Simulation summary

* amorphous Ge–Te–Se (17 at.% Ge, 9 at.% Te and 74 at.% Se): r2SCAN+rVV10 (remark: a learned potential made the glass) density 4.374 g/cm³, Young's modulus 13.6 GPa, mean coordination 2.37, mean bond length 2.411 Å, formation energy -0.0604 eV/atom
* amorphous Ge–Sb–Se–S (17 at.% Ge, 22 at.% Sb, 24 at.% Se and 37 at.% S): r2SCAN+rVV10 (remark: a learned potential made the glass) density 4.063 g/cm³, Young's modulus 18.7 GPa, mean coordination 2.58, mean bond length 2.431 Å, formation energy -0.218 eV/atom
* amorphous As–Sb–Te–Se (6 at.% As, 38 at.% Sb, 20 at.% Te and 36 at.% Se): r2SCAN+rVV10 (remark: a learned potential made the glass) density 5.414 g/cm³, Young's modulus 20.2 GPa, mean coordination 2.63, mean bond length 2.717 Å, formation energy -0.0964 eV/atom
* amorphous Hf84Al9Ta7 oxide: r2SCAN+rVV10 (remark: a learned potential made the glass) density 8.959 g/cm³, Young's modulus 151 GPa, mean coordination of the cations 6.25, mean bond length 2.078 Å, formation energy -3.63 eV/atom
* amorphous Si-Mg-O-N (cation ratio Si:Mg = 88:12, N/(N+O) = 0.19): r2SCAN+rVV10 (remark: a learned potential made the glass) density 2.522 g/cm³, Young's modulus 94.5 GPa, mean coordination of the cations 4.01, mean bond length 1.699 Å, formation energy -2.53 eV/atom
* amorphous InSnGeZnOx (In:Sn:Ge:Zn = 40:29:19:12): r2SCAN+rVV10 (remark: a learned potential made the glass) density 6.207 g/cm³, Young's modulus 101 GPa, mean coordination of the cations 5.36, mean bond length 2.055 Å, formation energy -1.75 eV/atom
* amorphous zinc indium gallium oxide (Zn₀.₄₉In₀.₃₅Ga₀.₁₆O₁.₂₅₅): r2SCAN+rVV10 (remark: a learned potential made the glass) density 6.100 g/cm³, Young's modulus 101 GPa, mean coordination of the cations 4.74, mean bond length 2.040 Å, formation energy -1.71 eV/atom
* amorphous Hf-Sr-Al-Si-O-N (cation ratio Hf:Sr:Al:Si = 47:33:10:10, N/(N+O) = 0.3): r2SCAN+rVV10 (remark: a learned potential made the glass) density 6.574 g/cm³, Young's modulus 95.1 GPa, mean coordination of the cations 5.48, mean bond length 2.234 Å, formation energy -2.84 eV/atom